Q: What does HSE06 give for an added N atom (bonded to 1 N at 1.09 Å; 4.9 Å into the amorphous InGaZnO4 from the interface) at an O vacancy with 2 N in place of 2 O beside it (charge +6; 4.0 Å into the amorphous InGaZnO4 from the interface) in a stack of amorphous SiO2 on an amorphous InGaZnO4 substrate (structural model 2) (remark: one small model of the interface; includes a wider rearrangement of the stack; an unsure alignment; atoms move off their sites; the defect has rebonded away from its first site)?
A: The ground-state IAO charge of N is 0.04 e.

Q: What does HSE06 give for an N atom (bonded to 3 Ga at 1.85 to 1.86 Å; 0.0 Å from the defect's centre; 1.1 Å into the GaN from the interface at the N face (000-1) of GaN) at an N dangling bond (backed by three Ga) (charge -1; 1.1 Å into the GaN from the interface at the N face (000-1) of GaN) in a stack of Al2SiO5/GaN(0001) (remark: one small model of the interface)?
A: The ground-state IAO charge of N is -0.92 e.

Task: estimate the HSE06 result for an N atom (bonded to 1 Al at 1.89 Å and 2 Ga at 1.95 Å; 3.2 Å from the defect's centre; 1.3 Å into the Al0.25Ga0.75N from the interface at the N face (000-1) of Al0.25Ga0.75N) at an N dangling bond (backed by three Al) (charge +1; spin moment 2 μB; 1.3 Å into the Al0.25Ga0.75N from the interface at the N face (000-1) of Al0.25Ga0.75N) in a stack of Al2O3/Al0.25Ga0.75N(0001) (remark: one small model of the interface; the glass has partly ordered).
Answer: ground-state IAO charge of N -0.63 e

Task: estimate the HSE06 result for an N atom (bonded to 4 Ga at 1.91 to 2.00 Å; 2.4 Å from the defect's centre; 3.2 Å into the GaN from the interface at the N face (000-1) of GaN) at interstitial H (charge -1; 4.6 Å into the GaN from the interface at the N face (000-1) of GaN) in a stack of Si3N4 on polar GaN surfaces (remark: one small model of the interface).
Answer: ground-state IAO charge of N -0.87 e

Q: What does HSE06 give for an added N atom (bonded to 3 C at 1.53 to 1.54 Å; 1.2 Å into the 4H-SiC from the interface at the Si face (0001) of 4H-SiC) at a Si dangling bond (backed by three C) with N in place of the Si (charge +1; spin moment 1 μB; 1.2 Å into the 4H-SiC from the interface at the Si face (0001) of 4H-SiC) in a stack of SiO2/4H-SiC (polar faces) (remark: one small model of the interface)?
A: The ground-state IAO charge of N is 0.00 e.